trigonal Cs3Ac(AsO4)2 in P-3m1 | r2SCAN | electron effective mass in the ab plane: 0.43 m0 | me* along c: 0.41 m0
triclinic Si3CCl8 in P-1 | r2SCAN+rVV10 | electron mass 17° off the [101] direction: 1.1 m0 | electron m* at 20° relative to the c axis: 1.3 m0 | electron effective mass at 7° from the normal to the ac plane: 16 m0
triclinic C13H12N2O4S2 in P-1 | r2SCAN+rVV10 | me* (3° from [100]): 13 m0 | electron effective mass at 8° from the normal to the ab plane: 30 m0
monoclinic NaPbMnBr5 in C2/c | r2SCAN+U+rVV10 | electron m* at 3° relative to the c axis: 0.50 m0 | effective electron mass at 3° to the a* axis: 5.9 m0 | electron effective mass along [010]: 12 m0
rhombohedral Sb2SiTe4 in R-3m | r2SCAN+rVV10 | electron effective mass in the ab plane: 0.11 m0 | me* along c: 0.45 m0
trigonal NaNi(SO4)2 in P-3 | r2SCAN+U | electron effective mass in the ab plane: 4.4 m0 | me* along c: 2.4 m0
monoclinic barium dititanate in C2 | r2SCAN | electron effective mass along [010]: 0.74 m0 | electron effective mass perpendicular to the bc plane: 1.3 m0 | me* along c: 3.5 m0
orthorhombic K5OIBr2 in Immm | r2SCAN+rVV10 | effective mass of electrons along the crystallographic a axis: 0.37 m0 | electron effective mass along [010]: 0.41 m0 | me* along c: 0.42 m0
orthorhombic NaEuAsS4 in Ama2 | r2SCAN | effective mass of electrons along the crystallographic a axis: 0.89 m0 | electron effective mass along [010]: 1.4 m0 | me* along c: 1.6 m0
KSn2Cl5 in I4/mcm | r2SCAN+rVV10 | electron effective mass in the ab plane: 0.38 m0
triclinic C14H11ClO2 in P-1 | r2SCAN+rVV10 | conduction-band effective mass along the [10−1] axis: 2.8 m0
Pb6O(BO3)3F in Pbcm | r2SCAN | electron effective mass along [010]: 0.61 m0 | me* along c: 0.62 m0 | effective mass of electrons along the crystallographic a axis: 0.64 m0